1. Sr2Ru2Al2B [I4/mmm]: r²SCAN formation energy per atom -0.44 eV/atom
2. H2Si2C2O [P-3m1]: r²SCAN mass per unit volume 2.34 g/cm3, energy above the convex hull of competing phases 53 meV per atom, atomization energy per atom 5.40 eV/atom
3. Rb3OCl [Pnma], spin-restricted: r2SCAN+rVV10 formation energy per atom -1.60 eV/atom
4. Sc17Co15 [Fm-3m]: r²SCAN maximum magnetic moment on an individual atom 1.19 Bohr magnetons, volume magnetization μ0M 0.07 T, Fermi-level spin polarization magnitude 9 %